{"compound": "Zn4SSeTe2", "space_group": "R3m", "system": "substitutional Sb on the Zn site (Sb_Zn) (next to 3 S and 1 Te), 1 out of 16", "method": "optPBE-vdW", "substitution energy [eV]": 2.23}